DFT results

compound & symmetry & method & result \\
\hline
AuGaO₂ & P6₃/mmc & r²SCAN & hole mass (in the ab plane) 0.49 m_e; hole mass (along c) 2.4 m_e \\
Ti(NO₃)₄ (titanium nitrate) & P2₁/c & r2SCAN+rVV10 & hole mass (at 25° from the normal to the bc plane) 16 m_e; hole mass (at 25° from c) 24 m_e; hole mass (along b) 35 m_e \\
AtHO₆Sr₂ & P1 & r²SCAN & hole mass (at 19° from a) 4.7 m_e; hole mass (at 11° from [110]) 10 m_e; hole mass (at 11° from the normal to the ab plane) 11 m_e \\
Ag₂Mo₃O₁₆Te₃ & C2 & r²SCAN & hole mass (at 12° from a) 7.0 m_e; hole mass (along b) 8.6 m_e; hole mass (at 12° from the normal to the ab plane) 22 m_e \\
LaAl₂CmO₆ & Imm2 & r²SCAN & hole mass (along a) 1.2 m_e; hole mass (along c) 1.5 m_e; hole mass (along b) 2.0 m_e \\
NaLi2CuBr4 & I-42m & r2SCAN+rVV10 & hole mass (in the ab plane) 27 m_e; hole mass (along c) 46 m_e \\
Ca₂CoLiN₂ & P4₂/mnm & r²SCAN & hole mass (in the ab plane) 6.3 m_e; hole mass (along c) 6.2 m_e \\
FeP₃O₉ (iron(III) metaphosphate) & P1̄ & r2SCAN+U & hole mass (at 12° from the normal to the ab plane) 6.3 m_e; hole mass (at 4° from [110]) 8.5 m_e; hole mass (at 11° from [1−10]) 34 m_e \\
F₂LiO₂Ta & P2₁/c & r²SCAN & hole mass (at 2° from c) 3.4 m_e; hole mass (along b) 9.0 m_e; hole mass (at 2° from the normal to the bc plane) 35 m_e \\
Cs₃La₂NpTe₆ & C2/m & r2SCAN+rVV10 & hole mass (at 5° from a) 1.0 m_e; hole mass (along b) 1.6 m_e; hole mass (at 5° from the normal to the ab plane) 5.4 m_e \\
(CH₃NH₃)₂NaRuBr₆ & C2/m & r2SCAN+rVV10 & hole mass (along b) 3.0 m_e; hole mass (along c) 4.1 m_e; hole mass (along a) 4.8 m_e \\
GdMoO₄ & I4₁/amd & r2SCAN+U & hole mass (in the ab plane) 4.4 m_e; hole mass (along c) 3.1 m_e \\